Computed values

At the r2SCAN level, Gd3SbO7 (space group Cmcm) shows a lowest optical phonon frequency of 38 cm^-1.
At the r2SCAN+U+rVV10 level, Fe9Ti7O24 (space group P1) shows a lowest optical phonon frequency of 118 cm^-1.